Relaxed structures from a DFT study of Cr on Si's site at the perfect 60° dislocation in Si (Fd-3m)

They can include metastable forms and reference structures, such as a clean host or a free molecule. Learned potentials proposed many of the starting structures, and made any amorphous part.

The defect in the dipole's cell (CrSi575, charge -1, net moment 3 μB), relaxed in r2SCAN:
576
Lattice="18.2425 -18.9558 -1.0481 21.6862 18.9558 0.6063 0 0 15.3992" pbc="T T T"
Si 23.841 -0.397 -0.207
Si 25.988 0.442 -0.237
Si 17.626 -2.759 -0.065
Si 19.837 -16.199 0.025
Si 22.119 -15.402 0.032
Si 20.05 -6.719 0.05
Si 22.261 -5.922 0.044
Si 15.477 -3.595 0.007
Si 22.106 -3.556 -0.043
Si 24.314 -2.736 -0.031
Si 15.496 -15.425 0.085
Si 15.646 -13.075 0.149
Si 22.282 -13.032 0.077
Si 24.554 -12.268 0.113
Si 17.851 -12.246 0.098
Si 17.895 -9.887 0.113
Si 24.598 -9.872 0.106
Si 20.105 -9.083 0.084
Si 26.846 -6.641 0.111
Si 15.642 -5.947 0.09
Si 29.101 -3.29 0.114
Si 11.297 -3.181 0.146
Si 13.543 -9.146 0.185
Si 26.853 -9.068 0.161
Si 13.501 -6.83 0.152
Si 29.098 -5.745 0.17
Si 31.547 -2.606 0.323
Si 10.891 -0.932 0.333
Si 11.343 -9.873 0.356
Si 32.259 -0.297 0.44
Si 9.128 -6.147 0.488
Si 38.825 -0.421 0.539
Si 34.536 0.408 0.544
Si 6.915 -6.793 0.609
Si 9.143 -3.861 0.592
Si 34.965 2.745 0.746
Si 4.992 -2.757 0.764
Si 30.812 3.856 0.935
Si 33.03 6.781 0.9
Si 5.435 -0.418 0.977
Si 7.709 0.308 1.043
Si 1.166 0.413 0.993
Si 30.816 6.136 1.024
Si 29.081 0.895 1.112
Si 8.403 2.618 1.136
Si 28.602 9.856 1.147
Si 28.658 3.144 1.311
Si 10.845 3.292 1.34
Si 10.845 5.747 1.292
Si 26.442 6.817 1.32
Si 13.089 9.07 1.303
Si 26.399 9.134 1.302
Si 15.381 12.284 1.345
Si 24.303 13.068 1.35
Si 17.678 5.918 1.423
Si 24.299 5.936 1.386
Si 13.097 6.642 1.353
Si 19.89 6.716 1.423
Si 19.836 9.08 1.395
Si 15.341 9.883 1.359
Si 22.05 9.881 1.373
Si 22.094 12.241 1.395
Si 17.658 13.04 1.406
Si 17.815 15.412 1.447
Si 24.455 15.419 1.422
Si 15.624 2.729 1.488
Si 22.308 2.751 1.527
Si 17.832 3.552 1.505
Si 24.459 3.582 1.457
Si 20.112 16.196 1.478
Si 13.973 -0.457 1.671
Si 20.536 -0.411 1.708
Si 27.199 -0.289 1.717
Si 16.111 0.39 1.654
Si 22.712 0.407 1.703
Si 18.754 -3.567 1.876
Si 25.543 -3.493 1.927
Si 14.375 -2.807 1.927
Si 20.937 -2.759 1.859
Si 16.53 -16.235 1.988
Si 18.765 -15.398 1.959
Si 18.935 -13.038 2.012
Si 21.173 -12.237 2.002
Si 21.223 -9.869 2.009
Si 16.797 -9.097 2.043
Si 23.46 -9.078 2.021
Si 16.738 -6.744 2.015
Si 23.421 -6.698 1.98
Si 18.921 -5.927 1.967
Si 25.655 -5.879 2.012
Si 27.785 -2.605 1.974
Si 14.581 -12.261 2.081
Si 14.614 -9.924 2.105
Si 27.977 -9.917 2.105
Si 30.23 -6.612 2.12
Si 12.435 -6.189 2.13
Si 12.363 -3.907 2.051
Si 32.52 -5.871 2.229
Si 10.237 -9.162 2.319
Si 32.636 -3.484 2.256
Si 34.985 -2.753 2.347
Si 31.188 0.715 2.256
Si 10.229 -6.863 2.376
Si 35.513 -0.424 2.465
Si 37.782 0.383 2.474
Si 5.871 -5.981 2.565
Si 8.124 -2.956 2.553
Si 5.94 -3.65 2.658
Si 33.963 3.616 2.687
Si 10.846 -0.9 2.779
Si 31.76 2.933 2.797
Si 34.061 5.945 2.791
Si 2.198 -0.4 2.918
Si 4.485 0.401 2.95
Si 8.568 -0.673 2.963
Si 4.96 2.74 3.004
Si 29.721 6.828 2.995
Si 7.305 3.464 3.064
Si 7.425 5.857 3.094
Si 29.699 9.128 3.051
Si 27.55 6.053 3.226
Si 9.712 6.602 3.194
Si 11.964 9.909 3.211
Si 25.312 9.936 3.223
Si 12.152 2.626 3.319
Si 27.64 3.73 3.323
Si 14.289 5.882 3.298
Si 16.522 6.701 3.334
Si 23.195 6.729 3.312
Si 16.481 9.083 3.294
Si 23.138 9.084 3.292
Si 18.72 9.87 3.319
Si 18.767 12.24 3.329
Si 25.344 12.261 3.261
Si 21.011 13.033 3.332
Si 25.556 2.797 3.399
Si 14.399 3.498 3.378
Si 21.177 3.563 3.435
Si 21.008 5.922 3.355
Si 21.183 15.394 3.393
Si 23.431 16.219 3.378
Si 12.69 0.306 3.501
Si 18.993 2.753 3.451
Si 17.218 -0.422 3.62
Si 23.907 -0.392 3.65
Si 19.379 0.403 3.605
Si 26.07 0.481 3.628
Si 22.104 -3.554 3.804
Si 17.632 -2.766 3.791
Si 24.318 -2.739 3.819
Si 19.824 -16.198 3.874
Si 15.468 -15.433 3.919
Si 22.107 -15.397 3.88
Si 22.275 -13.03 3.926
Si 17.843 -12.253 3.945
Si 20.101 -9.086 3.932
Si 20.049 -6.72 3.896
Si 15.639 -5.957 3.945
Si 22.261 -5.922 3.891
Si 15.487 -3.602 3.852
Si 11.22 -3 3.861
Si 15.633 -13.079 3.985
Si 24.548 -12.266 3.96
Si 17.89 -9.892 3.961
Si 24.594 -9.873 3.954
Si 26.85 -9.073 4.009
Si 26.838 -6.648 3.96
Si 29.089 -5.76 4.016
Si 29.078 -3.311 3.956
Si 13.546 -9.184 4.064
Si 13.513 -6.874 4.056
Si 11.341 -9.907 4.209
Si 31.504 -2.643 4.166
Si 32.064 -0.31 4.182
Si 9.136 -6.1 4.329
Si 34.404 0.408 4.347
Si 9.135 -3.801 4.418
Si 38.799 -0.427 4.392
Si 6.929 -6.779 4.463
Si 5.015 -2.755 4.63
Si 34.925 2.733 4.578
Si 1.131 0.417 4.834
Si 30.814 3.781 4.806
Si 33.021 6.741 4.753
Si 5.54 -0.429 4.87
Si 30.81 6.076 4.881
Si 7.883 0.286 4.982
Si 8.438 2.624 4.997
Si 28.613 9.862 5.013
Si 10.851 5.75 5.147
Si 26.428 6.861 5.119
Si 26.395 9.169 5.125
Si 10.861 3.299 5.199
Si 24.3 5.943 5.233
Si 13.101 6.64 5.204
Si 13.09 9.066 5.156
Si 19.834 9.081 5.249
Si 15.346 9.864 5.215
Si 22.049 9.88 5.226
Si 22.094 12.242 5.25
Si 15.391 12.255 5.209
Si 24.307 13.061 5.214
Si 15.613 2.727 5.336
Si 28.7 3.023 5.276
Si 24.454 3.588 5.317
Si 17.674 5.916 5.275
Si 19.888 6.714 5.278
Si 17.663 13.023 5.262
Si 17.827 15.39 5.316
Si 24.469 15.416 5.289
Si 20.111 16.188 5.331
Si 22.303 2.758 5.372
Si 17.828 3.546 5.356
Si 13.844 -0.503 5.496
Si 20.537 -0.413 5.538
Si 16.01 0.378 5.491
Si 22.696 0.411 5.519
Si 27.196 -0.338 5.61
Si 18.757 -3.573 5.728
Si 20.937 -2.761 5.708
Si 16.499 -16.234 5.833
Si 18.746 -15.405 5.808
Si 23.412 -6.707 5.831
Si 18.927 -5.932 5.817
Si 12.291 -3.744 5.814
Si 25.53 -3.51 5.779
Si 14.376 -2.813 5.764
Si 27.776 -2.645 5.829
Si 18.925 -13.044 5.862
Si 14.591 -12.285 5.936
Si 21.165 -12.243 5.853
Si 21.216 -9.875 5.859
Si 16.798 -9.1 5.894
Si 23.454 -9.087 5.871
Si 16.744 -6.745 5.866
Si 12.386 -6.07 5.946
Si 25.646 -5.892 5.865
Si 14.627 -9.958 5.965
Si 27.976 -9.915 5.954
Si 30.226 -6.612 5.972
Si 32.517 -5.875 6.074
Si 32.63 -3.49 6.102
Si 10.242 -9.155 6.158
Si 10.22 -6.851 6.214
Si 34.972 -2.753 6.195
Si 31.34 0.635 6.177
Si 29.045 0.895 6.239
Si 35.428 -0.413 6.291
Si 37.729 0.386 6.311
Si 5.884 -5.968 6.417
Si 8.185 -2.954 6.427
Si 5.983 -3.636 6.52
Si 33.989 3.606 6.55
Si 34.071 5.934 6.646
Si 2.166 -0.394 6.744
Si 31.804 2.895 6.671
Si 4.439 0.413 6.756
Si 4.956 2.745 6.843
Si 8.771 -0.73 6.922
Si 7.303 3.478 6.903
Si 7.422 5.866 6.939
Si 29.737 6.779 6.866
Si 29.718 9.095 6.907
Si 27.502 6.185 7.048
Si 9.711 6.606 7.042
Si 27.572 3.91 7.108
Si 23.143 9.084 7.144
Si 11.963 9.909 7.061
Si 25.329 9.905 7.088
Si 25.362 12.243 7.119
Si 12.155 2.594 7.179
Si 25.566 2.789 7.24
Si 14.395 3.487 7.232
Si 14.285 5.873 7.152
Si 21.016 5.919 7.207
Si 16.519 6.694 7.189
Si 23.203 6.731 7.165
Si 16.479 9.075 7.153
Si 18.717 9.868 7.175
Si 18.763 12.238 7.191
Si 21.005 13.032 7.185
Si 21.172 15.393 7.249
Si 23.413 16.224 7.222
Si 18.997 2.751 7.302
Si 21.182 3.558 7.29
Si 17.219 -0.419 7.44
Si 12.752 0.278 7.424
Si 19.395 0.402 7.442
Si 25.919 0.426 7.448
Si 23.786 -0.408 7.484
Si 17.624 -2.762 7.635
Si 19.825 -16.2 7.719
Si 22.111 -15.404 7.727
Si 20.045 -6.726 7.749
Si 22.255 -5.928 7.743
Si 15.476 -3.6 7.707
Si 22.098 -3.562 7.654
Si 24.303 -2.741 7.668
Si 15.468 -15.44 7.787
Si 15.632 -13.089 7.849
Si 22.277 -13.035 7.774
Si 17.839 -12.255 7.797
Si 24.55 -12.271 7.811
Si 17.888 -9.895 7.812
Si 24.594 -9.877 7.805
Si 20.099 -9.089 7.783
Si 26.838 -6.65 7.811
Si 15.638 -5.955 7.789
Si 29.082 -3.309 7.815
Si 11.298 -3.182 7.846
Si 13.537 -9.162 7.884
Si 26.849 -9.075 7.86
Si 13.498 -6.842 7.851
Si 29.089 -5.76 7.872
Si 31.523 -2.667 8.024
Si 10.894 -0.934 8.033
Si 11.338 -9.897 8.053
Si 32.162 -0.358 8.105
Si 9.128 -6.147 8.189
Si 38.776 -0.415 8.236
Si 6.917 -6.798 8.31
Si 9.144 -3.861 8.292
Si 34.446 0.393 8.265
Si 4.99 -2.752 8.462
Si 34.928 2.725 8.452
Si 28.885 0.95 8.618
Si 33.027 6.75 8.597
Si 5.437 -0.416 8.675
Si 7.711 0.308 8.742
Si 1.136 0.414 8.686
Si 30.863 3.673 8.726
Si 8.404 2.618 8.835
Si 30.849 6.001 8.751
Si 28.605 9.849 8.851
Si 28.635 3.186 9.014
Si 10.845 3.291 9.039
Si 10.844 5.745 8.992
Si 26.446 6.809 9.037
Si 13.087 9.065 9.007
Si 26.402 9.128 9.01
Si 17.678 5.917 9.126
Si 24.301 5.933 9.089
Si 13.096 6.639 9.053
Si 19.89 6.714 9.125
Si 19.835 9.079 9.098
Si 15.342 9.874 9.068
Si 22.048 9.88 9.075
Si 22.093 12.24 9.097
Si 15.381 12.27 9.069
Si 17.655 13.04 9.117
Si 24.302 13.065 9.052
Si 24.455 15.417 9.124
Si 15.624 2.727 9.189
Si 22.313 2.749 9.23
Si 17.832 3.551 9.206
Si 24.466 3.58 9.163
Si 17.806 15.414 9.184
Si 20.101 16.197 9.186
Si 13.976 -0.458 9.372
Si 20.537 -0.411 9.416
Si 27.13 -0.313 9.391
Si 16.113 0.389 9.357
Si 22.714 0.406 9.418
Si 18.754 -3.569 9.576
Si 25.537 -3.498 9.623
Si 14.375 -2.81 9.626
Si 20.937 -2.76 9.56
Si 16.523 -16.234 9.688
Si 18.76 -15.4 9.654
Si 18.933 -13.038 9.71
Si 21.171 -12.239 9.7
Si 21.221 -9.871 9.707
Si 16.792 -9.104 9.743
Si 23.458 -9.081 9.72
Si 16.735 -6.749 9.714
Si 23.417 -6.701 9.679
Si 18.919 -5.93 9.666
Si 25.649 -5.884 9.712
Si 12.364 -3.912 9.75
Si 27.775 -2.614 9.678
Si 14.569 -12.28 9.784
Si 14.607 -9.94 9.805
Si 27.975 -9.919 9.805
Si 30.223 -6.613 9.827
Si 12.435 -6.194 9.828
Si 30.812 0.522 9.808
Si 32.508 -5.852 9.937
Si 10.239 -9.171 10.014
Si 32.588 -3.459 10.007
Si 10.23 -6.871 10.073
Si 34.947 -2.725 10.068
Si 35.436 -0.385 10.222
Si 37.734 0.386 10.177
Si 5.868 -5.973 10.257
Si 8.125 -2.955 10.252
Si 5.939 -3.645 10.354
Si 33.934 3.571 10.408
Si 10.847 -0.901 10.478
Si 34.046 5.91 10.491
Si 2.189 -0.397 10.606
Si 4.479 0.402 10.642
Si 31.793 2.65 10.633
Si 8.569 -0.672 10.662
Si 4.957 2.74 10.7
Si 29.738 6.794 10.684
Si 29.707 9.102 10.742
Si 7.303 3.464 10.762
Si 7.423 5.856 10.793
Si 27.565 6.026 10.937
Si 9.711 6.601 10.893
Si 11.962 9.909 10.911
Si 25.312 9.931 10.927
Si 12.152 2.626 11.019
Si 14.288 5.881 10.999
Si 16.521 6.7 11.038
Si 23.195 6.726 11.013
Si 16.48 9.082 11.003
Si 23.139 9.081 10.992
Si 18.719 9.87 11.022
Si 18.766 12.24 11.036
Si 25.345 12.258 10.962
Si 21.01 13.035 11.032
Si 25.565 2.792 11.105
Si 14.398 3.498 11.078
Si 21.179 3.56 11.136
Si 27.661 3.697 11.067
Si 21.009 5.919 11.056
Si 21.182 15.396 11.095
Si 23.429 16.221 11.076
Si 12.69 0.306 11.2
Si 18.995 2.751 11.152
Si 17.221 -0.422 11.324
Si 19.384 0.403 11.313
Si 23.937 -0.387 11.364
Si 26.11 0.487 11.355
Si 22.111 -3.549 11.505
Si 17.633 -2.766 11.491
Si 24.326 -2.736 11.523
Si 19.826 -16.196 11.568
Si 15.525 -15.375 11.627
Si 22.108 -15.397 11.577
Si 22.275 -13.031 11.624
Si 17.864 -12.228 11.645
Si 20.11 -9.075 11.631
Si 20.055 -6.712 11.595
Si 15.64 -5.958 11.644
Si 22.266 -5.916 11.591
Si 15.488 -3.603 11.552
Si 11.221 -3.002 11.559
Si 15.662 -13.04 11.69
Si 24.547 -12.268 11.659
Si 17.901 -9.875 11.661
Si 24.592 -9.877 11.654
Si 26.844 -9.078 11.709
Si 26.832 -6.657 11.66
Si 29.07 -5.762 11.716
Si 29.078 -3.325 11.651
Cr 32.114 -0.061 11.658
Si 13.545 -9.187 11.762
Si 13.513 -6.877 11.755
Si 31.406 -2.473 11.832
Si 11.34 -9.914 11.906
Si 9.137 -6.102 12.024
Si 6.926 -6.771 12.149
Si 9.136 -3.803 12.116
Si 38.8 -0.422 12.077
Si 34.433 0.553 12.165
Si 5.015 -2.753 12.327
Si 35.012 2.815 12.301
Si 1.131 0.42 12.523
Si 30.834 3.744 12.515
Si 33.022 6.733 12.451
Si 5.537 -0.427 12.564
Si 30.816 6.047 12.573
Si 7.882 0.287 12.679
Si 8.437 2.624 12.695
Si 28.608 9.874 12.688
Si 10.85 5.751 12.846
Si 26.438 6.845 12.824
Si 26.4 9.157 12.825
Si 10.86 3.3 12.898
Si 24.304 5.94 12.932
Si 13.1 6.643 12.904
Si 13.089 9.07 12.857
Si 19.835 9.079 12.947
Si 15.341 9.878 12.918
Si 22.049 9.88 12.924
Si 22.095 12.242 12.947
Si 15.381 12.275 12.915
Si 24.307 13.064 12.911
Si 15.613 2.728 13.035
Si 28.743 2.948 13.017
Si 24.455 3.585 13.018
Si 17.674 5.914 12.976
Si 19.888 6.712 12.976
Si 17.657 13.035 12.961
Si 17.817 15.404 13.015
Si 24.47 15.419 12.985
Si 20.106 16.193 13.028
Si 22.306 2.755 13.073
Si 17.827 3.545 13.055
Si 13.842 -0.503 13.195
Si 20.555 -0.41 13.245
Si 16.008 0.378 13.191
Si 22.72 0.411 13.231
Si 27.304 -0.308 13.345
Si 18.762 -3.568 13.429
Si 20.944 -2.758 13.41
Si 16.531 -16.224 13.534
Si 18.768 -15.398 13.511
Si 23.418 -6.701 13.531
Si 18.932 -5.926 13.517
Si 12.291 -3.741 13.513
Si 25.543 -3.502 13.482
Si 14.377 -2.812 13.463
Si 27.789 -2.64 13.527
Si 18.936 -13.037 13.562
Si 14.605 -12.263 13.64
Si 21.174 -12.238 13.554
Si 21.221 -9.869 13.559
Si 16.807 -9.089 13.594
Si 23.458 -9.082 13.571
Si 16.749 -6.736 13.566
Si 12.387 -6.067 13.644
Si 25.651 -5.886 13.564
Si 14.636 -9.941 13.667
Si 27.978 -9.91 13.654
Si 30.229 -6.596 13.665
Si 32.593 -3.396 13.742
Si 32.508 -5.81 13.765
Si 10.242 -9.151 13.853
Si 10.221 -6.848 13.911
Si 34.962 -2.712 13.878
Si 31.535 0.666 13.868
Si 35.522 -0.385 13.985
Si 37.792 0.391 14.022
Si 5.885 -5.967 14.111
Si 8.185 -2.955 14.125
Si 29.207 0.843 14.056
Si 5.982 -3.636 14.217
Si 34.017 3.653 14.26
Si 2.169 -0.392 14.435
Si 31.838 2.938 14.403
Si 34.084 5.969 14.356
Si 4.441 0.412 14.453
Si 4.956 2.745 14.542
Si 29.721 6.828 14.522
Si 8.768 -0.73 14.62
Si 7.303 3.479 14.603
Si 7.423 5.867 14.638
Si 29.706 9.131 14.582
Si 27.514 6.156 14.75
Si 9.712 6.61 14.742
Si 27.59 3.871 14.811
Si 16.478 9.078 14.849
Si 23.144 9.085 14.841
Si 11.965 9.921 14.76
Si 25.33 9.909 14.781
Si 25.362 12.246 14.814
Si 12.154 2.595 14.878
Si 25.569 2.79 14.941
Si 14.394 3.488 14.931
Si 14.284 5.874 14.851
Si 21.017 5.919 14.904
Si 16.518 6.696 14.887
Si 23.203 6.731 14.86
Si 18.717 9.868 14.87
Si 18.764 12.237 14.882
Si 21.006 13.032 14.881
Si 21.176 15.393 14.94
Si 23.416 16.226 14.918
Si 18.996 2.751 15
Si 21.18 3.558 14.986
Si 17.219 -0.417 15.137
Si 12.75 0.279 15.123
Si 19.394 0.403 15.138
